Calculated properties

We ran r²SCAN+rVV10 on rev-vdW-DF2 geometries on an ordered monolayer of the carboxylic acid C12H22O2 (R-COOH → RCOO* + ½ H2, R = undec-10-enyl) on pristine Al(111) (Γ = 3.63 molecules nm⁻², 1/cell) (remark: not checked against measurements) and found that its work function Φ of the uncoated substrate is 4.17 eV.
When one additional C atom incorporated in an amorphous Ta4N5 matrix (single model cell, deepest site, distances to Ta of 2.09, 2.16, 2.16, 2.19, 2.19, 2.23 Å, excluding zero-point vibrations) is calculated with RPBE on rescaled r²SCAN geometries (remark: not checked against measurements; a most stable site has a host atom moved to another place, and a lower one may have been missed; a learned potential made the glass), the E_sol per atom at the most stable site, diamond reference is -0.84 eV.
When a H_i-Zr_Y pair in C-type Y2O3 (charge -1, spin 1/2, on the Y site with 6 O at a mean 2.28 Å, about C1 symmetry, nucleus: H with 4 Y at 2.28 to 2.35 Å and 5 O at 2.53 to 2.60 Å, part of the defect, 4.43 Å from the atom with the most spin) is calculated with DFT-HSE06, the ¹H A-tensor principal component of least magnitude is -0.55 MHz, the ¹H hyperfine parameter A_2 (principal values ordered by magnitude) is -0.62 MHz and the ¹H HFC A_zz (principal value of largest magnitude) is 1.04 MHz.
We ran ωB97M-V/SMD//B3LYP-D4 on the aqueous cleavage of the Ge-Si bond of GeH2(OH)-SiH3 (a cluster model of SiGe) by F⁻ with NH4⁺ (3 further explicit waters, etchant at 1 mol/L, its parts already together, associative path) (remark: this method missed its lab check; no saddle was found, so a constrained structure stands in for it) and found that its Gibbs free energy change at 25 °C from the separated reactants to transition state 1 (Ge-F bond-forming step) is 44.8 kJ mol⁻¹ and its relative free energy of TS2 at 25 °C (Ge-Si cleavage, separated reactants taken as zero) is 134.7 kJ mol⁻¹.